Compound; Space group; System; Theory; Remark; net magnetic moment μ [μB per atom]
Mn5Ga6; Immm; -; BEEF-vdW; -; 1.22
VSe2; P-6m2; -; HSE06+D3; -; 0.33
CoNi2; C2/c; (001) facet, thickness t = 12.0 Å; hybrid DFT (HSE06); -; 1.20
tetrataenite (NiFe); -; (110) facet, thickness t = 3.5 Å; r2SCAN+rVV10; -; 1.91
Ba2Mn2AlIn5; I4/mmm; -; PBEsol+SOC; not the ground state; 0.29
K2CuO2; I4/mmm; -; DFT (PBEsol); -; 0.20
NdPtIn; P-62m; -; hybrid DFT (HSE06); -; 1.13
Ba2CuP2O8; -; (001) film, about 13 Å thick, with S for the outermost O; DFT (PBEsol); -; 0.08
YURh4B4C2; Cmmm; -; HSE12; -; 0.16
YRh2B2C; -; thin (100)-oriented layer, thickness ≈ 8 Å, Cu substituted for the outermost Rh; hybrid DFT (HSE06); -; 0.05
rock-salt americium phosphide; -; (001) facet, thickness t = 16.8 Å; PBEsol+SOC; -; 2.81
Gd4MnFe3Si4; I-42m; -; PBEsol+SOC; -; 2.52